First-principles data

| formula | system | method | remark | result |
|---|---|---|---|---|
| perovskite SrTiO3 with 4 Ba for Sr in 8 formula units | one quasi-random cell, (001) film clamped to the lattice of SrMoO3, space group Cc, pseudocubic axes a ≤ b | DFT-PBEsol | not checked against measurements; for one orientation of the dopants; the cell is polar, so this may be a frozen ferroelectric's response; omits the quantum motion that keeps real SrTiO3 non-polar; includes local shifts around the defects | polarization P from ionic displacements and formal charges 19.2 μC/cm² |
| H/Si(001)-(2×1), H-covered everywhere but the reaction site | reaction Si2H6(g) → SiH3* + SiH3* (dissociative adsorption) at the two atoms of one dimer (bare Si and bare Si), 2.36 nm² cell | transition-state theory on r2SCAN+rVV10 | this method missed its lab check on barriers | log10 of the reaction rate per free site in s⁻¹ from the gas at 1 Torr and 400 °C 1.6; log10 of the reaction rate per free site in s⁻¹ from the gas at 1 Torr and 600 °C 1.8; log10 of the reaction rate per free site in s⁻¹ from the gas at 1 Torr and 800 °C 2.0; log10 of the reaction rate per free site in s⁻¹ from the gas at 1 Torr and 1000 °C 2.1; log10 k_ads→TS (k in s⁻¹) at 400 °C 9.4; log10 k_ads→TS (k in s⁻¹) at 600 °C 10.2 |